DFT results

| Compound | Space group | System | Method | Result |
|---|---|---|---|---|
| HfZr4V2N7 | Cm | -1% biaxial strain in the (001) plane | DFT (PBEsol) | longest Hf–neighbour distance in the first coordination sphere 2.321 Å; out-of-plane strain normal to (001) 0.649 % |
| Hf5ZrCN5 | Cm | -1.6% uniaxial strain along [001] | DFT (r2SCAN) | longest Hf–neighbour distance in the first coordination sphere 2.318 Å; mean transverse normal strain 0.413 % |
| orthorhombic Hf3ZrO8 | Cmmm | - | DFT (r2SCAN) | longest Hf–neighbour distance in the first coordination sphere 2.188 Å |
| monoclinic Hf2Ti3NbN6 | C2/m | biaxially strained by +1% in the (001) plane | DFT (r2SCAN) | longest Hf–neighbour distance in the first coordination sphere 2.235 Å; out-of-plane strain normal to (001) -0.525 % |
| monoclinic Hf2ZrCN2 | C2 | biaxially strained by +2.4% in the (001) plane | DFT (PBE) | longest Hf–neighbour distance in the first coordination sphere 2.351 Å; out-of-plane strain normal to (001) -1.497 % |
| orthorhombic HfTiSi2 | Pmc2_1 | -1.2% axial strain in the [100] direction | DFT (PBEsol) | longest Hf–neighbour distance in the first coordination sphere 2.852 Å; mean transverse normal strain 0.370 % |
| ferroelectric orthorhombic HfO2 | - | - | DFT (PBEsol) | longest Hf–neighbour distance in the first coordination sphere 2.214 Å |
| orthorhombic HfZrO4 | Cmmm | biaxially strained by +1% in the (001) plane | DFT (PBE) | longest Hf–neighbour distance in the first coordination sphere 2.116 Å; out-of-plane strain normal to (001) -0.601 % |
| monoclinic Hf2SnPtS8 | P2/m | -2.4% axial strain in the [100] direction | PBE+D3(BJ) | longest Hf–neighbour distance in the first coordination sphere 2.543 Å; mean transverse normal strain 0.561 % |
| Hf3SnO8 | Pmm2 | -1% uniaxial strain along [100] | DFT (PBE) | longest Hf–neighbour distance in the first coordination sphere 2.091 Å; mean transverse normal strain 0.397 % |
| orthorhombic HfTiO4 | Pmn2_1 | - | DFT (PBE) | longest Hf–neighbour distance in the first coordination sphere 2.119 Å |
| orthorhombic HfNbTi2Si4 | Pmmm | P = 7.5 GPa | DFT (PBEsol) | longest Hf–neighbour distance in the first coordination sphere 2.859 Å; volume strain ε_V -4.793 % |